Computed values

- CrPS₃Te (space group C2/m, #12), two-dimensional crystal, 2 layers: r²SCAN+rVV10 (remark: doubtful) hole conductivity effective mass (directional harmonic mean) 1.355 m_e
- HfMn₄Al (space group F4̄3m, #216): PBEsol+DMFT largest local d moment surviving at long times in the paramagnet 0.794 μB, max. d-shell μ_inst 2.167 μB
- Ti₆Bi₂N (0001) surface (space group P3̄m1, #164), 19.2 Å film: vdW-DF2 (remark: doubtful: it includes the strain energy of another functional's geometry) surface energy σ 1.15 J m-2
- Ba3Zn2NiO6 (space group C2): r2SCAN effective mass of electrons 0.88 m_e
- In₂AlNAs₂ (112̄0) surface (space group P3m1, #156), 5.9 Å film: HSEsol CBM depth below vacuum 4.40 eV
- Sc4CoNi3 (space group P4/mmm), Al substituting for Ni (site 2 of 2), 1 in 12: PBEsol unit-cell parameter a 3.117 Å, unit cell dimension c 12.59 Å, average distance from the impurity site to the 8 nearest atoms 2.788 Å, relative variation of the volume per atom 1.538 %
- Mg₃NiPd₂Ga₃ (space group P6̄2m, #189): r2SCAN heat of formation -0.50 eV atom⁻¹
- Cu₂C₃S₃ (space group P1̄, #2): PBEsol DOS within ~0.4 eV of EF 0.216 states/eV per atom, GH 24.03 GPa, Young's modulus (Voigt–Reuss–Hill average) 63.66 GPa, ν_VRH 0.325
- SnPtGe (space group F-43m), As substituting for Ge, 1 in 8: PET-OMAD-S (machine-learned potential) ΔE_sub 0.14 eV
- CuBiO2 (space group C2/m), (010) surface, 7.2 Å film: AM05 CBM depth below vacuum 3.10 eV
- GaB4P5 (space group R3m), Al substituting for Ga, 1 in 4: MVS DOS within ~0.4 eV of EF 0.058 states/eV per atom
- Ga3P2As (space group P63mc), Cd substituting for Ga (next to 1 As and 3 P), 1 in 24: r2SCAN unit-cell parameter a 3.898 Å, unit cell dimension c 19.37 Å, average distance from the impurity site to the 4 nearest atoms 2.511 Å, relative variation of the volume per atom 0.862 %